MgHfI$_3$Cl$_3$ (space group R3, rhombohedral), chlorine-site sulfur; the study of a defect (r2SCAN+rVV10, against HSE06's band edges, with one trapped carrier's self-interaction removed); ΔH$_f$ of the defect at E$_F$ = E$_{VBM}$ + E$_g$/2 in its most favorable growth limit: 1.80 eV
PbMg$_2$Zn$_7$SnTeO$_{16}$ (space group C222$_1$, orthorhombic), zinc-site lithium; the study of a defect (r2SCAN, against HSE06's band edges, with one trapped carrier's self-interaction removed); ΔH$_f$ of the defect at E$_F$ = E$_{VBM}$ + E$_g$/2 in its most favorable growth limit: 0.63 eV
Te$_4$S$_5$ (space group C2, monoclinic), interstitial hydrogen atom; the study of a defect (r2SCAN+rVV10, against HSE06's band edges); ΔH$_f$ of the defect at E$_F$ = E$_{VBM}$ + E$_g$/2 in its most favorable growth limit: 1.21 eV
Y2Be2O5 (space group P-1), interstitial H; the study of a defect (r2SCAN, against HSE06's band edges); ΔH$_f$ of the defect at E$_F$ = E$_{VBM}$ + E$_g$/2 in its most favorable growth limit: 0.41 eV